First-principles data

Q: What does Stillinger-Weber (force field) give for CdHgZn3Se5 (space group Imm2)?
A: The bulk modulus is 60 GPa.

Task: estimate the DFT (PBEsol) result for CoNi4Ag3 (space group Cmmm, no. 65).
Answer: bulk modulus 172 GPa

Q: What does DFT (PBEsol) give for Y5CuGa4 (space group P4/mmm, no. 123)?
A: The bulk modulus is 73 GPa.

Task: estimate the r2SCAN meta-GGA result for CsCuCdS2 (space group Cmme, no. 67).
Answer: bulk modulus 23 GPa

Q: What does DFT (PBEsol) give for ordered Mg0.5Cd0.5S0.5Te0.25Se0.25 (space group Pm, no. 6)?
A: The bulk modulus is 51 GPa.

Q: What does vdW-DF3-opt1 give for WS2O (space group Cmme, no. 67)?
A: The bulk modulus is 45 GPa.

Q: What does PET-OMat-S (machine-learned potential) give for TaMn5 (space group Cmmm, no. 65)?
A: The bulk modulus is 154 GPa.

Q: What does r2SCAN meta-GGA give for Ag2PdCoF6 (space group P-1, no. 2)?
A: The bulk modulus is 62 GPa.